Calculated properties

a mean-field microkinetic model on rev-vdW-DF2 (worse than guessing on published processes) run on thermal ALD of rhodium films on Rh(211) from Rh(CH2CHCH2)(CO)2, with NH3 as the second reactant, doses: 10 Pa for 2 s then 100 Pa for 10 s, with 5 s purges (remark: this model missed its lab check; every site acts as a step edge in the model; the precursor already loosens a ligand as it lands; the model has no sink for the precursor's carbon, so any that stays limits growth; rests on which adsorbates are assumed to crowd each other; the precursor may go on decomposing, so the real window may end far lower; the film may be impure) finished: lowest deposition temperature within the ALD window, scanned from 50 to 400 °C = 350 °C
a mean-field microkinetic model on rev-vdW-DF2 (worse than guessing on published processes) run on thermal ALD of Ru on Ru(0001) from Ru(Me-amd)2(CO)2, then NH3, then H2, doses: 10 Pa for 2 s then 100 Pa for 10 s then 100 Pa for 10 s, with 5 s purges, Me-amd: N,N'-dimethylacetamidinate (remark: this model missed its lab check; the model has no sink for the precursor's carbon, so any that stays limits growth; rests on which adsorbates are assumed to crowd each other; the precursor may go on decomposing, so the real window may end far lower; the film may be impure) finished: lowest deposition temperature within the ALD window, scanned from 50 to 400 °C = 300 °C